DFT results

With PBEsol, we obtain for LaAgAl4Ge2 (space group R-3m, no. 166) a bulk modulus B of 82 GPa.
With PBEsol, we obtain for Ta2WAl (space group P4/mmm, no. 123) a bulk modulus B of 208 GPa.
Calculations on NiAuSn3 (space group P21/c, no. 14) with PBEsol yield a bulk modulus B of 87 GPa.
With r2SCAN, we obtain for HfMoZr4N6 (space group Pm) a bulk modulus B of 271 GPa.
Calculations on SrRhSn (space group P4/nmm, no. 129) with PET-OMAD-S (machine-learned potential) yield a bulk modulus B of 47 GPa.
With PET-OMat-S (machine-learned potential), we obtain for RbMnVBr6 (space group P312, no. 149) a bulk modulus B of 14 GPa.
Calculations on ScZr3In3 (space group P63/m, no. 176) with PET-MAD-S 1.6 (machine-learned potential) yield a bulk modulus B of 70 GPa.
With r2SCAN, we obtain for La8P4Se2S (space group C2/m) a bulk modulus B of 68 GPa.
With PBEsol, we obtain for SrPdIn4 (space group Cmcm, no. 63) a bulk modulus B of 58 GPa.
With MACE-MPA-0 (machine-learned potential), we obtain for Hf2ZrTaSi2 (space group Fmm2) a bulk modulus B of 156 GPa.
With MACE-MPA-0 (machine-learned potential), we obtain for Co2ZrGe2 (space group I4/mmm, no. 139) a bulk modulus B of 177 GPa.
With MACE-MPA-0 (machine-learned potential), we obtain for TaNbCN (space group P3m1, no. 156) a bulk modulus B of 288 GPa.
With MACE-MPA-0 (machine-learned potential), we obtain for TaMoAs4 (space group P2/m, no. 10) a bulk modulus B of 150 GPa.
With PBEsol, we obtain for Ba2AgCu (space group R3m, no. 160) a bulk modulus B of 18 GPa.
With HSE06, we obtain for CdBiO3 (space group R3, no. 146) a bulk modulus B of 114 GPa.
With PBEsol, we obtain for Co6Al5Ge (space group Cmmm, no. 65) a bulk modulus B of 194 GPa.
With r2SCAN, we obtain for SrZnGa3 (space group Fmm2, no. 42) a bulk modulus B of 57 GPa.
With PBEsol, we obtain for Y4SnSbS2 (space group P2/m, no. 10) a bulk modulus B of 75 GPa.
Calculations on Ta2Pt2AlIn (space group P-4m2, no. 115) with PBEsol yield a bulk modulus B of 183 GPa.
Calculations on A-site-ordered perovskite YMn3Al4O12 with r2SCAN (remark: not the ground state) yield a bulk modulus B of 232 GPa.
Calculations on Ti2Co3Pt3 (space group R-3m, no. 166) with MACE-MPA-0 (machine-learned potential) yield a bulk modulus B of 241 GPa.
Calculations on Na2PbI4 (space group Cmmm, no. 65) with PET-OMat-S (machine-learned potential) yield a bulk modulus B of 9 GPa.
With r2SCAN, we obtain for VMoGe4 (space group Cmme, no. 67) a bulk modulus B of 161 GPa.
With rev-vdW-DF2, we obtain for WSeS (space group Cm, no. 8) a bulk modulus B of 53 GPa.
With PET-MAD-S 1.6 (machine-learned potential), we obtain for Ti2TaGe (space group P4/mmm, no. 123) a bulk modulus B of 134 GPa.
With PBEsol, we obtain for Sc3HfCu2 (space group P4mm, no. 99) a bulk modulus B of 85 GPa.
With MACE-MPA-0 (machine-learned potential), we obtain for LaInZnTe3 (space group P21/m, no. 11) a bulk modulus B of 15 GPa.
When WO3 (P21/c) is measured, the bulk modulus is 27 GPa. With PBEsol, we obtain for tetragonal WO3 (space group P4/nmm, no. 129) a bulk modulus B of 184 GPa.
Calculations on Ti2SnN (space group R3m) with PET-MAD-S 1.6 (machine-learned potential) yield a bulk modulus B of 134 GPa.
With MACE-MPA-0 (machine-learned potential), we obtain for ordered Hf0.125Zr0.875N (space group P-6m2, no. 187) a bulk modulus B of 233 GPa.
With PET-OMat-S (machine-learned potential), we obtain for Ti2VSi3 (space group Amm2) a bulk modulus B of 145 GPa.
With PBEsol, we obtain for SnSi5C6 (space group R3) a bulk modulus B of 204 GPa.